compound & symmetry & case & method & remark & result & expt. \\
\hline
Ba2SnIrO6 & Fm-3m & - & r2SCAN meta-GGA & - & ρ 8.33 g/cm^3; energy above the lowest-energy combination of other phases 77 meV/atom; E_coh per atom 5.22 eV atom⁻¹; density of states at the Fermi level 0.38 per eV per atom & - \\
InAl2N3 & Cmc2_1 & - & r2SCAN+rVV10 & - & net magnetization 0.00 μB/atom & - \\
zincblende beryllium polonide & - & (331) slab & r2SCAN meta-GGA & may be polar & surface energy γ 0.53 J m-2 & - \\
HfZrW4 & F-43m & - & the Boltzmann equation for a metal (r2SCAN, scaled by Ziman's formula, with PBEsol's spin-orbit correction) & - & phonon-limited resistivity at 77 K from the Ziman formula (r2SCAN, including any spin-orbit correction) 1.64 micro-ohm cm & - \\
LaMoO4 & I41/a & - & r2SCAN meta-GGA & the magnetic order is undecided & net magnetization 0.17 μB/atom & - \\
BaCrF7 & P2_1/c & - & HSE06 hybrid DFT & - & calculated band-gap energy 2.10 eV & - \\
NiSi2 & Fm-3m & (111) surface, no spin & r2SCAN meta-GGA & - & surface energy γ 1.14 J m-2 & - \\
cubic trisilicon tetranitride & - & - & r2SCAN with independent particles and HSE06's gap & - & Abbe number Vd 59.2; variation of the optical absorption onset with polarisation 0.00 eV; independent-particle electronic dielectric constant 4.63; maximum theoretical power conversion efficiency (PCE) of a solar absorber layer 500 nm thick 0.0 %; linear absorption coefficient at a wavelength of 589 nm 0.00 per μm & Si3N4 (amorphous): electronic permittivity 3.8 \\
Fe2TiO5 & C2/c & - & r2SCAN meta-GGA & - & heat of formation -2.27 eV atom⁻¹ & Fe2TiO5 (pseudobrookite, Cmcm): formation enthalpy -1753.5 kJ/mol, or -2.2717 eV/atom (298 K) \\
MgZr5Ru6 & P-3m1 & (10-10) slab & r2SCAN meta-GGA & - & surface energy γ 2.45 J m-2 & - \\
MgHg3Te4 & P-43m & temperature: 300 & HSE06 hybrid DFT & - & HSE06 lattice thermal conductivity κ_lat in the c direction at 300 K from the phonon Boltzmann equation 1.15 W/m·K & - \\
GaAlO3 & R32 & (01-15) slab & r2SCAN meta-GGA & - & surface energy γ 1.89 J m-2 & - \\
AlGeTe3 & P-31m & - & HSE06+D3 & - & heat of formation -0.30 eV atom⁻¹ & - \\
Cs4P2Se9 & C2/c & (001) slab & r2SCAN meta-GGA & - & surface energy γ 0.16 J m-2 & - \\
germanium ditelluride & R-3m & - & optB86b-vdW & - & net magnetization 0.00 μB/atom & - \\
BaCd & Cmcm & - & r2SCAN+rVV10, from the Fermi surface & - & mean plasma energy ħω_p 2.85 eV & - \\